Calculated properties

Al₂CuAgSe₄ (No. 121); DFT-PBEsol; elastic Debye temperature θ_D 250.2 K
Al₇P₄Sb₃ (No. 146); DFT-PBEsol; elastic Debye temperature θ_D 382.5 K
GeSiO4 (P2/c); DFT-r2SCAN; elastic Debye temperature θ_D 950.0 K
MgLiP (No. 166); DFT-PBEsol; elastic Debye temperature θ_D 564.7 K